{"compound": "Cu2ZnIn2Se3S2", "space_group": "Cm", "method": "DFT (r2SCAN)", "remark": "doubtful: the gap is so narrow that the bands may be inverted", "hole effective mass (harmonic mean over directions) [m_e]": 0.258}